Computed values

| formula | space group | case | method | remark | result |
|---|---|---|---|---|---|
| defect complex of an oxygen vacancy and an added nitrogen atom near the a-ZrO2/a-Al2O3 heterointerface | - | within non-crystalline Al2O3, 0.1 Å from interface no. 1 | HISS | one site in one model; shallow levels aren't counted; the defect moves or rebonds away from this site; includes a wider rearrangement of the stack; a more oxidized form may be more stable; its depth differs with its charge | stable charge with the Fermi level at the VBM of amorphous ZrO2 5 e; stable charge with the Fermi level at the CBM of amorphous ZrO2 -1 e |
| Ga substituting for As near the interface of Al2O3 on In0.5Ga0.5As(110) | - | interface 1, upper (110) surface of In0.5Ga0.5As adjoining Al2O3: site 5.1 Å within In0.5Ga0.5As, bonded to 2 Ga + 2 In | r²SCAN | one site in one model; shallow levels aren't counted | stable charge with the Fermi level at the VBM of In0.5Ga0.5As 0.00 e; stable charge with the Fermi level at the CBM of In0.5Ga0.5As -1 e |
| zb-AlN with 6.25% of the cations replaced by Ca and 2.08% of the N sites left vacant for charge compensation | - | zero stress, one Al45Ca3N47 special quasirandom structure (SQS) | r2SCAN+rVV10 | - | volume per cation site 21.51 Å³ |
| c-In2O3 | - | pair made of the In vacancy and a substitutional Hf impurity at the In site, charge -1, spin 1/2, on the In site with 6 O at a mean 2.18 Å and the In site with 6 O at a mean 2.19 Å, about C1 symmetry, nucleus: O with 3 In at 2.16 to 2.30 Å, with the most spin | r2SCAN on HSE06 geometries | this charge is never the stable one; in a test radical the isotropic part was over 25% off the all-electron value | isotropic ¹⁷O hyperfine coupling a -89.2 MHz; axial ¹⁷O hyperfine coupling b (A∥ = a + 2b) -116 MHz |
| a-InZnO (In:Zn = 1:2) | - | O atom (bonded to 1 In and 2 Zn; to 1 In and 3 Zn without the defect; 2.41 Å from the defect) at an O vacancy (charge +2; the missing O was bonded to 2 In and 1 Zn; nearest metals In at 2.1 Å, Zn at 2.2 Å, In at 2.3 Å, Zn at 2.6 Å and Zn at 3.2 Å) | r²SCAN | such values missed their lab check; a learned potential made the glass | quadrupole coupling C_Q of ¹⁷O 2.73 MHz; field-gradient asymmetry η 0.83 |
| CH3O adsorbed on Ru(10-15) already carrying 8.9 CO adsorbates per square nanometre | - | supercell area of 1.35 nm² | optB88-vdW//rev-vdW-DF2 | the same calculation in rev-vdW-DF2 missed its lab check on clean surfaces; the layer rearranges into a higher form than its reference, and a lower one may exist; the search may have missed a lower arrangement of the layer | formation energy (against CH4(g), H2O(g) and H2(g)) 0.13 eV; change in adsorption energy from the clean surface (positive if weaker) 0.25 eV |
| N migration toward the Sc-terminated (010) face of ScSi from below | - | axes c < a < b, the most weakly bound atom of an adsorbed layer of 5.2 N atoms/nm² (3 per cell), with the others left on the surface, from its most stable site up to 2.15 Å deep to that on the surface | RPBE on rescaled rev-vdW-DF2 geometries | not checked against measurements; a lower route may have been missed; not the effective barrier, as the route passes a lower minimum that would trap the atom | energy of the saddle point relative to the starting site (without zero-point energy) 0.08 eV |
| single Co atom inserted into an amorphous SiCN:H network with 21 at.% H | - | average of the lowest-energy sites of the cells | HSE06 on r2SCAN geometries | not checked against measurements; the glass is a bond-switching model; the guest binds to a flaw of the glass in some cells | transition level above valence band (+2/+1) 0.74 eV; transition level above valence band (+1/0) 1.94 eV; transition level above valence band (0/-1) 2.36 eV |
| c-BN | - | pair made of interstitial H and interstitial H, charge +1, spin 1/2, about C3v symmetry, nucleus: N with 4 B at 1.51 to 1.57 Å, 3.07 Å from the atom with the most spin, mean of 3 alike | r2SCAN on HSE06 geometries | this charge is never the stable one | net spin on the atom (in its Voronoi cell) 0.014 electrons |
| Cu 6-atom cluster on dimerized Si(100)-(2×1) carrying a single Cl on every dimer atom | - | most stable isomer not lying flat on the surface | r2SCAN+rVV10 | an atom lies within the surface | net Bader charge on the cluster 0.26 e; adhesion energy against the free cluster frozen in this shape (positive if bound) 6.88 eV |
| SiO2(101) (α-cristobalite, 4.9 single silanols/nm²) | - | band of the antisymmetric Si-O stretch of O bonded to two Si (one mode per cell) at the reacting site before the step O-SiMe3* + SiH2(NEt2)2 → O-SiH2(NEt2)* + SiMe3(NEt2) (earlier: SiMe3(NMe2) binds at O-H and loses NMe2 as HNMe2), 1.6 nm² surface cell | PBEsol | not checked against measurements; rough, from few k-points | infrared intensity (per cell, summed over both in-plane directions) 14 km/mol |
| AlRu | Pm-3m | Cu-N pair (Cu on Ru's site and interstitial N), CsCl-type structure, 108-site supercell | r²SCAN | - | Cu-N distance (in the most stable configuration found) 4.69 Å |
| clean Ge(111)-2x2, adatom model | - | reaction PH2C(CH3)3(g) → PH2* + C(CH3)3* (dissociative adsorption; PH2 goes to the Ge rest atom and C(CH3)3 to the Ge adatom) at an adatom and the nearest rest atom (bare Ge and bare Ge), 1.66 nm² supercell | rev-vdW-DF2//r2SCAN+rVV10 | r2SCAN+rVV10 missed its lab check on barriers | activation barrier (from the adsorbed state) 1.36 eV; transition-state energy (relative to the separated reactants) 0.75 eV; overall barrier (largest rise from any state to a later one) 1.36 eV |
| the reaction N2* → 2 N* on Mo(321) precovered with 12.6 NH per nm² | - | 1.11 nm² cell | rev-vdW-DF2 | not checked against measurements | reaction energy (each species adsorbed separately) -1.92 eV |
| single V atom on freestanding 1H-MoSe2 monolayer with two adjacent Se column vacancies (four Se atoms missing) | - | - | rev-vdW-DF2 on r2SCAN+rVV10 geometries | not checked against measurements; leaving the opening costs more | barrier to pass through the sheet from where it lands 0.88 eV; barrier to pass through the sheet from its deepest site 0.69 eV |
| hydroxylated monoclinic ZrO2(001), with 7.5 bridging OH per nm² | - | C atom (in C8H24N4Ta; bonded to 3 H and N; one of 8 alike) of the adsorbed product of the step O-H* + Ta(NMe2)5 → O-Ta(NMe2)4* + HNMe2, coverage 0.93 per nm² | HSE06 ΔSCF on r2SCAN+rVV10 geometries | its lab check passed, but had no case like this; the product may have lower forms | core-level C 1s binding energy (from the vacuum level of the adsorbate-free surface, calibrated to one measured line) 290.35 eV |